tetragonal ZnRh₃ [P4/mmm, #123] (in the Cu₃Zn lattice) was studied in PBEsol, where its DOS near E_F (about ±0.2 eV) equals 0.977 states/eV per atom, its average Fermi velocity equals 3.615 10⁵ m/s, its direction-averaged Drude plasma frequency equals 6.573 eV, its in-plane Drude plasma frequency equals 7.129 eV, its ħω_p,c equals 5.289 eV and its direction-averaged ρλ equals 6.104 10⁻¹⁶ Ω m². Experiment gives unstrained GaAgO2 (β, cristobalite structure, Pna21) a band gap of 2.18 eV. Within HSE06, α-GaAgO₂ (-2% [0001] uniaxial strain) is found to have a theoretical E_g^dir of 3.703 eV. cubic RhAgCs₂F₆ [Fm-3m, #225] (in the Cs₂KRhF₆ lattice) was studied in PBEsol, where its frequency of the lowest Γ-point optical mode (negative values denote imaginary frequencies) equals 57.89 1/cm and its birefringence (n_e − n_o) equals 0.000. tetragonal ZnV₃ [P4/mmm, #123] was studied in LDA, where its θ_D^el equals 394.8 K.